C22H22Cl2S2 in P-1, #2 was studied in HSE06, where its calculated E_gap equals 3.2 eV. Within r²SCAN, Fe2Al in Pnma, #62 is found to have a magnetic moment of 1.6 μ_B/atom.